First-principles data

formula	system	functional	remark	result
Si-F bond breaking in Si(OH)F2-F (etch species: OH⁻, solvent: water)	3 further explicit waters, etchant at 1 mol/L, associative path	PBE0-D3(BJ)/SMD//B3LYP-D4	this method missed its lab check	Gibbs energy barrier at 25 °C (largest rise from the reactants or any minimum reached first) 46.8 kJ/mol; log10 of the Eyring rate per bond in s⁻¹ (25 °C, 1 mol/L of etchant) 4.6
Si–N bond-breaking reaction between OH⁻ and a cluster mimicking silicon nitride (SiF3-NHSiH3) under aqueous conditions	3 further explicit waters, etchant at 1 mol/L, an alternative to the lowest path found, associative path	r2SCAN-D4/SMD//B3LYP-D4	this method missed its lab check; ωB97M-V's Si-N barriers are far below those from measured etch rates	Gibbs energy barrier at 25 °C (largest rise from the reactants or any minimum reached first) 53.1 kJ/mol
aqueous oxidation of the Si-As bond of Si(OH)3-AsH2 (a cluster model of arsenic-doped silicon) by peracetic acid	3 further explicit waters, etchant at 1 mol/L, an alternative to the lowest path found, multistep oxidation	LC-ωPBE-D3(BJ)/SMD//B3LYP-D4	this method missed its lab check	Gibbs energy barrier at 25 °C (largest rise from the reactants or any minimum reached first) 104.2 kJ/mol
wet-etch step in which H2SO4 in water breaks the Si-O bond of the SiO2 cluster model SiF3-OSi(OH)3	3 further explicit waters, etchant at 1 mol/L, its parts already together, an alternative to the lowest path found, associative path	r2SCAN-D4/SMD//B3LYP-D4	this method missed its lab check; rough, as a constrained structure stands in for a saddle	Gibbs energy barrier at 25 °C (largest rise from the reactants or any minimum reached first) 53.4 kJ/mol